Calculated properties

Formula  Space group  Functional  E_f [eV per atom]
As1 F5 N4 S4  #11  r²SCAN+rVV10  -0.73